Calculated properties

## a shorted capacitor of tetragonal (P4mm) BaTiO3 (001) between RuO2-ended SrRuO3(001) electrodes, 17 cation planes thick, ending in BaO, cubic perovskite SrRuO3 strained to fit the film, abrupt single-domain model, with Pb in place of all the outermost cations at its top interface, polarized toward the top interface, at the interface that the polarization points away from
r²SCAN+rVV10 results
remark: not checked against measurements
out-of-plane separation Δz between the film's outermost cations and the electrode's terminating plane: 2.07 Å
electrode rumpling (first atomic layer): 0.09 Å
net Bader charge on the half of the electrode adjacent to the interface: -1.11 e/nm²
average net charge on the film's outermost oxygen atoms from Bader analysis: -1.17 e
greatest out-of-plane protrusion of the film's O atoms past its interfacial cation layer: 0.04 Å